DFT results

formula  space group  case  functional  remark  result
Fe7Ru  P-6m2, No. 187  Fe-site Cu (site 3 of 3), 1 in every 21 substituted  DFT-PBEsol  doubtful: it relaxed to a cell whose proportions differ from the given one's by over 8%  density of states within about 0.4 eV of the Fermi level 1.195 states/eV per atom; spin polarisation near the Fermi level 4.89 %; net spin moment of the cell 6.279 μB; largest spin moment on one atom 1.338 μB
ordered Zr0.2Ti0.8N  C2/m, No. 12  neutral missing Ti atom (site 1 of 2), calculated in a cell of 30 atoms  r²SCAN+D3(BJ)  -  density of states within about 0.4 eV of the Fermi level 0.294 states/eV per atom
ordered Zr0.5Ti0.5N  P4/mmm, No. 123  neutral Zr-on-Ti antisite, calculated in a cell of 32 atoms  DFT-PBEsol  -  density of states within about 0.4 eV of the Fermi level 0.379 states/eV per atom
ordered Hf0.4Zr0.6N  C2/m, No. 12  N-site C (site 1 of 3), x_C = 6.67%  DFT-PBE  -  density of states within about 0.4 eV of the Fermi level 0.320 states/eV per atom
PtAsCu6  Fm-3m, No. 225  -  DFT-PBEsol  -  density of states within about 0.4 eV of the Fermi level 0.341 states/eV per atom
TaSnSe4  P-3m1  neutral Sn interstitial, 24-atom cell  r²SCAN+D3(BJ)  -  density of states within about 0.4 eV of the Fermi level 0.272 states/eV per atom
TaN  P63/mmc, No. 194  -  LAK  -  density of states within about 0.4 eV of the Fermi level 0.115 states/eV per atom
TiNbRu4Al2  R-3m, No. 166  -  r²SCAN+D3(BJ)  -  density of states within about 0.4 eV of the Fermi level 0.447 states/eV per atom
Na5Cd2As3  I4/mmm, No. 139  neutral native Na interstitial, calculated in a cell of 30 atoms  DFT-r2SCAN  -  density of states within about 0.4 eV of the Fermi level 0.129 states/eV per atom
TaMoGe2Si2  Amm2, No. 38  -  WC  -  density of states within about 0.4 eV of the Fermi level 0.307 states/eV per atom
Mg3Al4  C2/m, No. 12  Al-site Zn (next to 6 Al and 6 Mg), x_Zn = 8.33%  DFT-r2SCAN  doubtful: the cells may differ in a second way, such as a distortion that only some of them made, so their differences needn't come from the stated change  density of states within about 0.4 eV of the Fermi level 0.369 states/eV per atom
Pd2AuInSn  P3m1, No. 156  Pd-site Cd (next to 3 Au, 2 In, 3 Pd and 3 Sn), 1 in every 12 substituted  WC  -  density of states within about 0.4 eV of the Fermi level 0.377 states/eV per atom
Al3S4  Fd-3m, No. 227  neutral missing S atom, calculated in a cell of 56 atoms  DFT-PBEsol  -  density of states within about 0.4 eV of the Fermi level 0.196 states/eV per atom
Hf4CN3  R-3m  neutral N vacancy (site 1 of 2), 32-atom cell  SCAN  -  density of states within about 0.4 eV of the Fermi level 0.243 states/eV per atom
ZnAl3C3  R3m, No. 160  Zn-site Cd, x_Cd = 25%  DFT-PBEsol  doubtful  density of states within about 0.4 eV of the Fermi level 0.394 states/eV per atom
Ga2Al2N3P  P3m1, No. 156  neutral interstitial Li, calculated in a cell of 32 atoms  PBE+D3(BJ)  -  density of states within about 0.4 eV of the Fermi level 0.111 states/eV per atom